Relaxed structures from a DFT study of interstitial Mo in Zn2SnO4 (P4122)

They can include metastable forms and reference structures, such as a clean host or a free molecule. Learned potentials proposed many of the starting structures, and made any amorphous part.

A periodic cell (MoO160Sn40Zn80, charge +6), relaxed in r2SCAN:
281
Lattice="6.133 12.266 -8.6148 6.133 12.266 8.6148 12.266 -6.133 -8.6148" pbc="T T T"
O 18.37 7.705 -15.169
Zn 17.013 6.128 -15.08
O 16.807 3.217 -13.008
O 16.83 6.086 -12.992
O 16.828 9.338 -13.028
Sn 15.326 4.715 -12.928
O 13.835 6.101 -12.855
Zn 18.425 10.803 -12.95
O 13.844 9.347 -12.828
O 19.973 9.332 -12.836
Zn 16.843 7.668 -11.845
O 15.186 4.575 -10.853
O 15.228 10.746 -10.867
Zn 16.756 12.751 -10.899
Zn 13.644 0.029 -10.792
O 12.336 1.589 -10.755
Sn 13.699 3.095 -10.78
O 12.321 4.593 -10.83
Zn 13.643 6.152 -10.777
Sn 13.728 9.202 -10.759
O 18.456 10.721 -10.819
O 12.392 10.767 -10.783
Zn 19.883 12.249 -10.751
O 15.184 1.587 -10.705
O 18.442 7.719 -10.701
O 12.318 7.752 -10.705
O 15.216 7.751 -10.663
Sn 19.836 9.189 -10.749
O 21.315 13.839 -10.684
Zn 10.703 10.459 -9.871
Zn 10.702 4.608 -9.722
Zn 16.833 4.583 -9.703
Zn 16.88 10.464 -9.677
O 16.786 12.39 -8.882
Zn 12.207 -4.788 -8.651
O 13.808 0.113 -8.657
Zn 12.258 1.417 -8.705
Sn 15.346 1.451 -8.652
O 13.82 2.918 -8.693
O 13.812 6.204 -8.686
O 7.701 9.062 -8.709
O 13.872 9.087 -8.694
O 7.715 12.306 -8.659
O 19.942 12.333 -8.676
O 10.818 12.383 -8.693
O 19.917 15.163 -8.708
O 10.724 0.095 -8.603
O 10.725 2.916 -8.581
O 10.68 6.202 -8.56
Zn 12.247 7.501 -8.623
Sn 15.328 7.531 -8.59
Zn 18.406 7.482 -8.591
Sn 9.168 7.555 -8.619
Mo 12.209 13.527 -8.619
Sn 21.471 13.699 -8.607
O 16.829 6.178 -8.54
O 16.826 9.005 -8.482
O 10.67 9.067 -8.531
O 13.645 12.417 -8.483
Zn 18.457 13.654 -8.508
Sn 15.352 13.795 -8.535
O 16.817 15.211 -8.523
O 22.93 15.2 -8.534
Zn 7.65 4.593 -7.554
Zn 13.835 4.583 -7.558
Zn 13.778 -1.48 -7.544
Zn 7.654 10.661 -7.523
Zn 19.955 10.7 -7.534
Zn 19.967 16.856 -7.54
Zn 13.802 10.472 -7.336
O 12.232 13.852 -6.713
O 9.346 -4.539 -6.551
Zn 10.867 -0.013 -6.583
O 9.385 1.588 -6.568
O 15.54 1.563 -6.589
Sn 10.806 3.169 -6.559
O 9.406 13.801 -6.57
Sn 10.845 -3.078 -6.496
O 12.206 4.624 -6.461
Zn 10.882 6.189 -6.464
O 6.058 7.701 -6.517
O 9.314 7.734 -6.55
O 15.451 7.733 -6.527
O 18.341 7.702 -6.497
O 12.207 7.765 -6.533
Sn 4.687 9.205 -6.459
Sn 10.789 9.215 -6.461
O 15.478 13.802 -6.534
O 18.303 13.823 -6.497
O 21.585 13.85 -6.546
Zn 17.037 18.425 -6.458
O 9.372 -1.538 -6.406
O 12.18 -1.534 -6.401
O 15.473 4.541 -6.391
O 6.062 4.568 -6.391
O 9.292 4.589 -6.401
Zn 17.03 6.134 -6.449
Sn 16.971 9.185 -6.421
O 6.062 10.704 -6.4
O 9.322 10.735 -6.37
O 15.483 10.725 -6.377
O 18.301 10.73 -6.434
O 12.124 10.783 -6.435
Sn 10.78 15.397 -6.44
Sn 16.992 15.377 -6.429
O 12.187 16.815 -6.413
O 15.448 16.787 -6.383
O 21.595 16.829 -6.383
O 18.351 16.852 -6.404
Zn 10.752 12.258 -6.264
Zn 17.036 12.281 -6.329
O 12.149 1.59 -6.239
Zn 7.719 1.583 -5.45
Zn 14.029 1.553 -5.435
Zn 7.661 7.694 -5.376
Zn 13.807 7.683 -5.37
Zn 19.976 13.844 -5.358
Zn 19.961 19.945 -5.402
Zn 7.627 13.797 -5.332
Zn 13.932 13.826 -5.254
O 10.723 3.308 -4.483
Sn 9.2 -1.478 -4.37
Zn 6.136 -1.426 -4.368
O 4.554 3.206 -4.376
O 16.811 3.192 -4.413
O 4.555 6.071 -4.352
O 10.678 6.117 -4.379
O 16.836 6.07 -4.363
O 16.82 9.35 -4.368
O 10.679 9.36 -4.395
O 10.676 15.44 -4.409
O 16.791 15.473 -4.391
O 10.675 18.332 -4.382
O 16.825 18.343 -4.375
O 7.72 -0.063 -4.324
O 13.813 -0.056 -4.279
Sn 9.204 4.723 -4.332
Sn 15.338 4.693 -4.329
Zn 6.118 4.773 -4.328
Zn 12.261 4.83 -4.342
O 13.838 6.065 -4.264
Sn 9.166 10.811 -4.261
Sn 15.319 10.823 -4.276
Zn 6.113 10.884 -4.297
Zn 12.232 10.853 -4.251
Zn 18.386 10.894 -4.292
O 10.677 12.213 -4.293
O 13.794 12.187 -4.276
O 16.802 12.213 -4.318
O 19.943 12.206 -4.267
Sn 9.187 16.963 -4.3
Zn 12.253 17.043 -4.281
Sn 15.32 16.982 -4.306
Zn 18.401 17.053 -4.294
O 13.815 18.339 -4.269
O 10.715 -0.071 -4.174
Zn 11.75 1.684 -4.218
O 7.726 3.172 -4.201
O 13.827 3.166 -4.233
O 7.686 6.061 -4.241
O 7.696 9.33 -4.211
O 19.977 9.335 -4.222
O 13.822 9.353 -4.235
O 7.692 12.204 -4.235
O 13.815 15.476 -4.237
O 19.959 15.495 -4.236
Zn 4.377 1.557 -3.353
Zn 4.573 7.709 -3.248
Zn 10.688 7.713 -3.215
Zn 16.83 7.67 -3.22
Zn 10.697 13.831 -3.159
Zn 16.834 13.846 -3.204
Zn 10.716 19.966 -3.244
Zn 16.838 19.952 -3.246
Zn 7.553 -0.014 -2.356
O 12.329 1.54 -2.302
O 15.201 4.551 -2.257
Sn 7.619 3.137 -2.171
O 6.199 4.54 -2.203
O 9.103 4.531 -2.233
O 2.92 4.555 -2.238
O 12.34 4.556 -2.236
Zn 13.649 6.142 -2.164
Zn 7.513 6.173 -2.178
Sn 19.798 9.23 -2.168
O 6.182 10.709 -2.209
O 9.043 10.681 -2.211
O 12.313 10.697 -2.192
O 15.168 10.695 -2.225
O 18.451 10.729 -2.204
O 9.058 16.818 -2.241
O 12.307 16.83 -2.221
O 15.177 16.825 -2.246
Zn 13.632 18.4 -2.157
Sn 13.681 21.454 -2.165
Sn 13.727 3.087 -2.15
O 6.173 7.692 -2.097
O 9.042 7.706 -2.07
O 12.316 7.691 -2.109
O 15.185 7.715 -2.077
O 18.469 7.7 -2.086
Sn 7.54 9.201 -2.134
Sn 13.681 9.192 -2.147
Zn 7.494 12.264 -2.127
Zn 13.624 12.256 -2.13
O 9.047 13.846 -2.055
O 12.331 13.833 -2.094
O 15.175 13.848 -2.086
Sn 13.687 15.341 -2.146
O 12.311 19.959 -2.106
O 15.197 19.992 -2.075
O 8.878 1.473 -1.951
O 2.934 1.602 -2.014
O 6.129 1.586 -1.876
Zn 4.562 4.661 -1.152
Zn 10.765 4.625 -1.093
Zn 16.838 4.573 -1.087
Zn 10.695 10.707 -1.058
Zn 16.825 10.711 -1.093
Zn 10.72 16.836 -1.057
O 7.564 2.853 -0.055
O 1.57 3.002 -0.079
O 7.699 6.172 -0.081
O 13.822 6.184 -0.07
O 7.702 9.046 -0.072
O 13.84 9.056 -0.082
O 7.704 15.198 -0.072
O 13.85 15.202 -0.081
O 13.802 18.46 -0.073
Sn 2.923 1.501 0.025
Zn 6.135 7.512 -0.006
Zn 12.261 7.512 -0.004
Sn 9.199 7.566 -0.002
Sn 15.314 7.562 -0.006
O 7.699 12.327 -0.045
O 13.836 12.331 -0.046
Zn 12.261 13.644 0.005
Sn 9.198 13.696 0.016
Sn 15.32 13.706 -0.025
Zn 12.247 19.784 -0.003
O 4.667 2.815 0.076
O 4.559 6.171 0.055
O 10.697 6.189 0.067
O 16.814 6.184 0.052
O 4.562 9.063 0.065
O 10.685 9.053 0.08
O 16.822 9.061 0.064
O 10.7 12.33 0.054
O 10.685 15.192 0.084
O 10.686 18.453 0.058
Zn 7.681 4.665 1.128
Zn 7.701 10.703 1.069
Zn 13.81 10.702 1.052
O 6.093 7.7 2.084
O 9.345 7.704 2.07
O 12.216 7.711 2.098
Sn 4.739 9.222 2.129
Sn 10.833 9.198 2.142
Zn 10.898 12.264 2.137
O 9.35 13.838 2.088
O 12.207 13.837 2.105
Sn 10.83 15.334 2.148
O 3.162 4.537 2.225
Zn 4.776 6.167 2.156
O 6.098 10.717 2.218
O 9.352 10.694 2.233
O 12.212 10.698 2.196
O 9.33 16.816 2.237
Zn 10.878 18.404 2.154
Zn 7.702 7.7 3.224
Zn 7.695 13.815 3.22
O 10.706 9.353 4.231
Sn 9.192 10.823 4.286
Zn 6.136 10.894 4.307
O 10.725 12.188 4.287
Sn 9.184 16.977 4.293
O 7.71 9.342 4.387
O 7.724 12.222 4.383
O 6.193 10.701 6.404
O 9.059 10.693 6.37
Zn 7.493 12.252 6.449

A periodic cell (MoO160Sn40Zn80, charge +3, atomic moments summing to 2.8 μB), relaxed in r2SCAN:
281
Lattice="6.133 12.266 -8.6148 6.133 12.266 8.6148 12.266 -6.133 -8.6148" pbc="T T T"
Zn 17.026 6.13 -15.081
O 18.332 7.707 -15.135
O 16.829 3.212 -13.012
O 16.837 6.079 -12.984
O 16.8 9.338 -13.004
Sn 15.338 4.705 -12.927
O 13.827 6.083 -12.854
Zn 18.396 10.896 -12.92
O 13.804 9.377 -12.828
O 19.966 9.354 -12.828
Zn 16.864 7.686 -11.859
O 15.194 4.564 -10.858
O 15.183 10.719 -10.852
Zn 13.652 0.014 -10.773
Sn 13.705 3.072 -10.77
O 12.325 4.581 -10.834
Zn 13.649 6.124 -10.773
Sn 13.774 9.181 -10.78
Sn 19.831 9.201 -10.758
O 18.456 10.701 -10.828
Zn 19.772 12.27 -10.759
O 12.33 1.576 -10.715
O 15.2 1.585 -10.689
O 15.208 7.699 -10.684
O 18.457 7.701 -10.71
O 12.284 7.776 -10.726
O 18.456 13.837 -10.706
O 21.334 13.845 -10.691
Zn 10.589 9.595 -10.571
O 12.303 10.645 -10.613
Zn 10.705 4.569 -9.708
Zn 16.841 4.57 -9.702
Zn 16.874 10.69 -9.687
O 13.837 0.072 -8.675
O 13.847 2.937 -8.704
O 13.839 6.201 -8.686
O 7.726 9.052 -8.729
O 13.866 9.073 -8.704
Zn 11.738 10.894 -8.728
O 7.682 12.32 -8.663
O 13.814 12.341 -8.663
O 19.977 12.322 -8.667
O 19.985 15.188 -8.705
Zn 12.23 -4.749 -8.626
O 10.706 0.062 -8.562
Zn 12.27 1.381 -8.621
Sn 15.337 1.445 -8.619
O 10.7 6.207 -8.578
O 16.843 6.184 -8.56
Sn 9.182 7.547 -8.609
Zn 12.288 7.468 -8.594
Zn 18.412 7.498 -8.614
Sn 15.357 7.553 -8.604
O 10.72 9.078 -8.556
O 16.846 12.3 -8.557
Zn 18.43 13.637 -8.609
Sn 15.406 13.698 -8.64
Sn 21.478 13.699 -8.623
Mo 12.279 13.819 -8.588
O 10.686 2.935 -8.544
O 16.816 9.064 -8.52
O 10.705 12.476 -8.46
O 16.839 15.2 -8.543
Zn 7.686 4.564 -7.55
Zn 19.966 16.832 -7.553
Zn 13.799 -1.519 -7.53
Zn 13.832 4.567 -7.544
Zn 7.686 10.693 -7.549
Zn 14.031 10.667 -7.492
Zn 19.977 10.705 -7.537
O 12.161 10.723 -6.731
O 9.328 7.727 -6.557
O 15.464 13.83 -6.573
O 21.616 13.844 -6.552
O 9.331 -4.549 -6.539
Sn 10.823 -3.061 -6.466
Zn 10.899 0.012 -6.469
O 9.348 1.583 -6.546
O 12.212 1.576 -6.523
O 15.477 1.584 -6.547
Sn 10.841 3.076 -6.476
Zn 10.9 6.127 -6.474
Zn 17.023 6.124 -6.46
O 6.081 7.701 -6.53
O 12.211 7.718 -6.52
O 15.469 7.729 -6.542
O 18.351 7.68 -6.521
Sn 4.703 9.203 -6.468
O 18.349 13.825 -6.521
O 9.311 13.88 -6.516
O 12.187 13.872 -6.479
Sn 16.971 15.317 -6.468
Zn 17.031 18.368 -6.504
O 9.324 -1.573 -6.381
O 12.194 -1.561 -6.395
O 9.346 4.575 -6.403
O 12.212 4.58 -6.423
O 15.475 4.564 -6.384
Sn 10.814 9.174 -6.424
Sn 17.004 9.181 -6.444
O 6.086 10.697 -6.408
O 9.357 10.691 -6.37
O 18.365 10.687 -6.396
Zn 17.069 12.26 -6.443
Sn 10.779 15.386 -6.402
O 12.199 16.836 -6.4
O 15.46 16.792 -6.392
O 18.347 16.811 -6.426
O 21.608 16.826 -6.382
O 15.541 10.7 -6.349
Zn 10.799 12.336 -6.334
Zn 7.703 1.565 -5.414
Zn 13.829 1.566 -5.394
Zn 7.663 7.694 -5.373
Zn 13.835 7.69 -5.372
Zn 7.648 13.842 -5.356
Zn 13.858 13.817 -5.364
Zn 19.976 13.818 -5.393
Zn 19.965 19.948 -5.393
Zn 6.153 -1.361 -4.404
O 10.694 -0.047 -4.365
O 4.566 3.199 -4.382
O 10.693 3.224 -4.406
O 16.824 3.214 -4.393
O 4.575 6.074 -4.361
O 10.707 6.101 -4.386
O 16.82 6.083 -4.367
O 16.821 9.331 -4.38
O 10.744 9.379 -4.385
O 16.833 12.206 -4.355
O 16.809 15.439 -4.404
O 10.666 15.482 -4.356
O 16.851 18.245 -4.435
O 10.701 18.344 -4.357
Sn 9.21 -1.424 -4.327
O 7.73 3.209 -4.256
Sn 9.212 4.725 -4.338
Sn 15.326 4.702 -4.314
Zn 6.133 4.765 -4.32
Zn 12.27 4.759 -4.314
O 7.7 6.077 -4.256
O 13.828 6.08 -4.258
Sn 9.186 10.832 -4.29
Sn 15.346 10.828 -4.282
Zn 6.129 10.89 -4.309
Zn 18.409 10.894 -4.3
O 7.702 12.211 -4.251
O 10.711 12.201 -4.335
O 13.81 12.176 -4.289
O 19.973 12.211 -4.254
Sn 15.318 16.919 -4.325
Sn 9.181 16.995 -4.278
Zn 12.256 17.034 -4.295
Zn 18.431 16.96 -4.338
O 7.684 -0.061 -4.25
O 13.817 -0.039 -4.244
O 13.841 3.21 -4.23
O 7.729 9.332 -4.222
O 19.984 9.343 -4.22
O 13.813 9.369 -4.239
Zn 12.249 10.894 -4.201
O 13.826 15.455 -4.226
O 19.98 15.474 -4.231
O 13.856 18.339 -4.236
Zn 16.915 19.789 -3.394
Zn 10.744 1.578 -3.257
Zn 4.546 1.549 -3.238
Zn 4.578 7.7 -3.24
Zn 10.714 7.685 -3.217
Zn 16.84 7.682 -3.22
Zn 10.705 13.841 -3.188
Zn 16.849 13.814 -3.219
Zn 10.701 19.969 -3.244
O 9.088 4.567 -2.259
O 15.184 16.832 -2.25
Zn 7.585 0.025 -2.218
Sn 7.62 3.096 -2.213
Sn 13.705 3.067 -2.16
O 2.934 4.557 -2.237
O 6.21 4.552 -2.207
O 12.33 4.568 -2.219
O 15.188 4.562 -2.242
Zn 7.514 6.144 -2.163
Zn 13.645 6.131 -2.155
Sn 19.827 9.214 -2.157
O 6.197 10.7 -2.215
O 9.069 10.682 -2.233
O 12.333 10.7 -2.163
O 15.187 10.689 -2.227
O 18.459 10.714 -2.209
Sn 13.695 15.321 -2.151
O 9.051 16.829 -2.219
O 12.31 16.809 -2.212
Zn 13.612 18.36 -2.164
Sn 13.648 21.473 -2.187
O 6.221 1.568 -2.098
O 9.071 1.572 -2.083
O 6.194 7.697 -2.103
O 9.066 7.712 -2.073
O 12.326 7.699 -2.102
O 15.191 7.714 -2.07
O 18.462 7.707 -2.092
Sn 7.566 9.198 -2.149
Sn 13.701 9.192 -2.147
Zn 7.507 12.266 -2.147
Zn 13.658 12.263 -2.135
O 9.055 13.842 -2.067
O 12.332 13.815 -2.1
O 15.189 13.836 -2.076
O 12.347 19.939 -2.121
O 15.357 20.147 -2.072
O 2.932 1.59 -2.038
Zn 4.575 4.627 -1.11
Zn 10.731 4.589 -1.087
Zn 16.822 4.582 -1.081
Zn 10.702 10.703 -1.051
Zn 16.847 10.712 -1.073
Zn 10.699 16.834 -1.066
O 7.748 2.935 -0.108
O 1.554 2.964 -0.076
O 7.702 6.192 -0.062
O 13.821 6.193 -0.052
O 7.711 9.055 -0.082
O 13.833 9.052 -0.078
O 7.707 12.318 -0.056
O 7.709 15.189 -0.076
O 13.846 15.19 -0.087
O 13.834 18.45 -0.103
Sn 2.978 1.469 0.033
Zn 6.13 7.514 -0.001
Zn 12.266 7.513 0
Sn 9.2 7.57 -0.001
Sn 15.322 7.565 0.005
O 13.836 12.329 -0.045
Zn 12.268 13.639 0.002
Sn 9.2 13.7 0.005
Sn 15.339 13.698 -0.002
O 10.712 18.458 0.048
Zn 12.26 19.778 -0.004
O 4.552 2.951 0.108
O 4.568 6.195 0.058
O 10.699 6.193 0.051
O 16.821 6.192 0.057
O 4.563 9.064 0.08
O 10.692 9.051 0.089
O 16.811 9.063 0.083
O 10.7 12.326 0.056
O 10.693 15.186 0.087
O 10.704 21.327 0.073
Zn 7.69 4.617 1.095
Zn 7.675 10.701 1.06
Zn 13.824 10.701 1.056
O 6.075 7.697 2.096
O 9.344 7.704 2.081
O 12.197 7.693 2.129
Zn 10.89 12.272 2.135
O 9.35 13.833 2.078
O 12.211 13.824 2.105
Zn 10.89 18.4 2.15
Zn 4.746 6.154 2.16
Sn 4.704 9.205 2.151
Sn 10.827 9.185 2.154
O 6.08 10.701 2.21
O 9.344 10.674 2.221
O 12.194 10.689 2.184
Sn 10.841 15.33 2.156
O 9.352 16.817 2.24
O 12.215 16.833 2.203
O 3.178 4.585 2.258
Zn 7.686 7.681 3.221
Zn 7.697 13.851 3.22
Sn 9.142 10.868 4.248
O 10.697 9.356 4.29
Zn 6.11 10.909 4.302
O 10.71 12.178 4.27
Sn 9.206 16.969 4.306
O 7.694 9.337 4.362
O 7.675 12.241 4.36
O 9.018 10.684 6.314
O 6.176 10.719 6.402
Zn 7.507 12.279 6.462

A periodic cell (MoO160Sn40Zn80, charge +5, atomic moments summing to 0.9 μB), relaxed in r2SCAN with forces of up to 0.16 eV/Å left:
281
Lattice="6.133 12.266 -8.6148 6.133 12.266 8.6148 12.266 -6.133 -8.6148" pbc="T T T"
O 18.362 7.714 -15.156
Zn 17.02 6.134 -15.081
O 16.81 3.214 -13.008
O 16.828 6.082 -12.992
O 16.845 9.359 -13.016
Zn 18.454 10.804 -13.004
Sn 15.324 4.707 -12.926
O 13.831 6.089 -12.86
O 13.861 9.343 -12.828
O 19.971 9.32 -12.827
Zn 16.841 7.658 -11.843
O 15.18 4.563 -10.855
Zn 13.641 0.02 -10.787
Sn 13.691 3.073 -10.775
O 12.309 4.569 -10.84
Zn 13.628 6.12 -10.778
Sn 13.703 9.173 -10.764
O 18.411 10.644 -10.769
O 15.217 10.701 -10.842
O 12.397 10.752 -10.795
Zn 20.023 12.267 -10.773
O 12.322 1.573 -10.731
O 15.183 1.577 -10.69
O 12.313 7.714 -10.714
O 18.444 7.699 -10.697
Sn 19.846 9.158 -10.746
Zn 17.311 12.261 -10.747
O 21.323 13.857 -10.693
O 15.221 7.739 -10.649
Zn 10.713 10.585 -9.798
Zn 16.823 4.54 -9.693
Zn 10.694 4.592 -9.719
Zn 16.718 10.259 -9.641
O 16.815 12.28 -8.815
O 13.814 0.073 -8.682
O 13.829 2.92 -8.702
O 13.782 6.169 -8.683
O 7.702 9.057 -8.709
O 13.888 9.07 -8.697
O 7.703 12.303 -8.667
O 19.951 12.34 -8.711
O 10.792 12.394 -8.733
O 19.954 15.194 -8.718
Zn 12.227 -4.772 -8.644
O 10.695 0.073 -8.6
Zn 12.256 1.391 -8.648
Sn 15.323 1.433 -8.62
O 10.679 2.931 -8.576
O 10.683 6.2 -8.572
Zn 18.403 7.419 -8.578
Zn 12.236 7.507 -8.637
Sn 15.302 7.473 -8.567
Sn 9.175 7.557 -8.626
O 13.758 12.386 -8.567
Mo 12.259 13.617 -8.629
Sn 15.403 13.723 -8.623
Sn 21.48 13.719 -8.607
O 16.815 6.128 -8.534
O 10.68 9.069 -8.547
Zn 18.482 13.717 -8.533
O 16.833 15.192 -8.545
O 16.849 8.886 -8.436
Zn 13.786 -1.512 -7.564
Zn 7.667 4.577 -7.563
Zn 13.829 4.552 -7.545
Zn 7.656 10.671 -7.537
Zn 19.948 10.7 -7.549
Zn 19.964 16.866 -7.536
Zn 13.809 10.581 -7.439
O 12.288 13.871 -6.733
Zn 10.893 0.012 -6.554
O 9.319 7.738 -6.559
O 9.414 13.793 -6.574
O 15.499 13.788 -6.585
O 9.34 -4.533 -6.546
Sn 10.833 -3.071 -6.49
O 9.372 1.579 -6.542
O 12.173 1.573 -6.485
O 15.465 1.555 -6.543
Sn 10.835 3.119 -6.54
Zn 10.908 6.17 -6.491
O 6.053 7.705 -6.525
O 15.45 7.688 -6.507
O 18.346 7.662 -6.478
O 12.211 7.75 -6.544
Sn 4.687 9.21 -6.46
Sn 10.806 9.212 -6.476
O 12.138 10.778 -6.455
O 18.314 13.809 -6.519
O 21.583 13.852 -6.549
Sn 10.774 15.381 -6.458
Zn 17.035 18.415 -6.46
O 9.377 -1.521 -6.382
O 12.185 -1.539 -6.412
O 15.467 4.541 -6.38
O 9.315 4.584 -6.423
O 12.207 4.603 -6.437
Zn 17.025 6.099 -6.438
Sn 16.973 9.144 -6.39
O 6.065 10.705 -6.402
O 9.323 10.721 -6.383
O 15.487 10.685 -6.393
O 18.307 10.693 -6.435
Zn 17.033 12.247 -6.401
Sn 16.976 15.347 -6.448
O 12.183 16.804 -6.432
O 15.449 16.779 -6.394
O 18.339 16.832 -6.414
O 21.595 16.831 -6.381
Zn 10.762 12.244 -6.338
Zn 7.693 1.571 -5.451
Zn 13.82 1.557 -5.391
Zn 7.665 7.729 -5.407
Zn 13.799 7.69 -5.367
Zn 7.65 13.792 -5.358
Zn 19.962 13.837 -5.366
Zn 19.959 19.945 -5.397
Zn 13.961 13.819 -5.303
O 10.694 3.364 -4.48
O 4.565 3.215 -4.385
O 16.816 3.195 -4.396
Sn 9.179 4.8 -4.375
O 4.55 6.078 -4.36
O 10.69 6.144 -4.397
O 16.813 9.341 -4.352
O 10.69 9.357 -4.406
O 16.805 12.209 -4.353
O 10.681 15.429 -4.419
O 16.791 15.454 -4.403
O 10.684 18.318 -4.37
O 16.827 18.332 -4.381
Sn 9.201 -1.461 -4.345
Zn 6.143 -1.395 -4.33
O 7.728 -0.046 -4.274
Sn 15.334 4.694 -4.314
Zn 6.109 4.78 -4.328
Zn 12.271 4.823 -4.34
O 7.657 6.104 -4.255
O 13.838 6.078 -4.251
O 16.84 6.06 -4.349
Sn 9.177 10.816 -4.28
Sn 15.316 10.825 -4.298
Zn 6.116 10.88 -4.299
Zn 12.239 10.861 -4.281
Zn 18.384 10.898 -4.297
O 10.684 12.214 -4.337
O 13.802 12.194 -4.292
O 19.943 12.207 -4.266
O 13.823 15.462 -4.251
Sn 9.201 16.943 -4.308
Zn 12.264 17.03 -4.303
Sn 15.325 16.968 -4.316
Zn 18.399 17.029 -4.307
O 13.819 18.329 -4.278
O 13.815 -0.087 -4.223
O 7.747 3.196 -4.231
O 13.835 3.199 -4.23
O 7.7 9.339 -4.217
O 19.976 9.337 -4.229
O 13.817 9.354 -4.234
O 7.696 12.204 -4.243
O 19.96 15.483 -4.234
O 10.705 -0.049 -4.099
Zn 10.576 1.851 -3.446
Zn 4.431 1.571 -3.329
Zn 10.726 19.966 -3.251
Zn 4.562 7.706 -3.238
Zn 10.688 7.728 -3.22
Zn 16.828 7.661 -3.212
Zn 10.704 13.814 -3.181
Zn 16.835 13.827 -3.211
Zn 16.823 19.945 -3.25
Zn 7.596 -0.016 -2.27
O 9.107 4.56 -2.272
O 15.175 16.818 -2.256
O 12.262 1.608 -2.169
Sn 7.623 3.149 -2.199
Sn 13.707 3.092 -2.174
O 2.928 4.547 -2.246
O 6.203 4.557 -2.211
O 12.321 4.568 -2.233
O 15.193 4.557 -2.242
Zn 13.643 6.147 -2.162
Zn 7.506 6.179 -2.17
Sn 19.808 9.217 -2.168
O 6.178 10.699 -2.206
O 9.051 10.678 -2.224
O 12.311 10.701 -2.205
O 15.166 10.699 -2.238
O 18.451 10.716 -2.21
Sn 13.691 15.328 -2.159
O 9.064 16.79 -2.238
O 12.311 16.819 -2.23
Zn 13.632 18.393 -2.162
Sn 13.69 21.455 -2.163
O 2.925 1.59 -2.058
O 9.015 1.553 -2.085
O 6.17 7.699 -2.093
O 9.041 7.707 -2.068
O 12.311 7.701 -2.107
O 15.182 7.718 -2.071
O 18.464 7.697 -2.09
Sn 7.545 9.199 -2.139
Sn 13.683 9.199 -2.149
Zn 7.501 12.246 -2.133
Zn 13.629 12.254 -2.142
O 9.058 13.823 -2.057
O 12.326 13.825 -2.1
O 15.172 13.836 -2.089
O 12.317 19.955 -2.109
O 15.19 19.977 -2.08
O 6.158 1.612 -1.932
Zn 4.564 4.643 -1.135
Zn 10.748 4.632 -1.086
Zn 16.836 4.582 -1.089
Zn 10.699 10.704 -1.063
Zn 16.823 10.712 -1.098
Zn 10.738 16.83 -1.054
O 7.661 2.852 -0.101
O 1.587 2.959 -0.083
O 7.696 6.176 -0.075
O 13.817 6.197 -0.063
O 7.701 9.048 -0.073
O 13.839 9.066 -0.08
O 7.709 15.184 -0.075
O 13.835 15.19 -0.088
O 13.808 18.457 -0.074
Sn 2.976 1.448 -0.011
Zn 6.123 7.512 0.001
Zn 12.255 7.521 -0.005
Sn 9.193 7.571 0.005
Sn 15.316 7.568 -0.004
O 7.708 12.303 -0.043
O 13.829 12.328 -0.044
Zn 12.259 13.642 -0.003
Sn 9.199 13.685 0.021
Sn 15.319 13.703 -0.019
O 10.684 18.457 0.047
Zn 12.255 19.78 -0.007
O 4.625 2.842 0.059
O 4.553 6.168 0.066
O 10.691 6.195 0.068
O 16.818 6.194 0.055
O 4.551 9.036 0.085
O 10.686 9.057 0.087
O 16.818 9.066 0.07
O 10.702 12.321 0.061
O 10.685 15.185 0.082
O 10.678 21.339 0.081
Zn 7.688 4.64 1.107
Zn 7.699 10.686 1.094
Zn 13.812 10.707 1.06
O 6.073 7.684 2.097
O 9.342 7.707 2.073
O 12.215 7.705 2.101
Zn 10.895 12.258 2.144
O 9.35 13.839 2.088
O 12.199 13.833 2.103
Sn 10.829 15.337 2.144
Zn 10.881 18.404 2.15
O 3.155 4.53 2.227
Zn 4.746 6.16 2.162
Sn 4.699 9.191 2.152
Sn 10.84 9.197 2.154
O 6.084 10.678 2.219
O 9.358 10.692 2.244
O 12.222 10.698 2.219
O 9.329 16.821 2.228
O 12.2 16.834 2.212
Zn 7.694 7.696 3.223
Zn 7.702 13.81 3.231
O 10.714 9.347 4.235
Sn 9.206 10.822 4.304
Zn 6.143 10.878 4.301
O 10.727 12.198 4.287
Sn 9.182 16.976 4.29
O 7.721 9.335 4.388
O 7.722 12.205 4.375
O 6.193 10.694 6.405
O 9.066 10.688 6.377
Zn 7.489 12.251 6.44
